Calculated properties

| Compound | Symmetry | Method | Volume [Å³/atom] |
|---|---|---|---|
| rhombohedral ordered YTe₀.₅S₀.₅ | R3m, no. 160 | r2SCAN | 25.0 |